Simulation summary

Compound & Symmetry & Method & Atomic volume [Å³ per atom] \\
\hline
Ag4RhNi & I422 & GGA-PBEsol & 15.9 \\